DFT results

Within PBEsol, AlPdTe$_4$ (C2/m) (-0.8% biaxial strain in the (001) plane) is found to have an average volume per atom of 24.8 Å³/atom.

Ba2SnOS3 (Immm) was studied in optB88-vdW, where its average volume per atom equals 25.1 Å³/atom.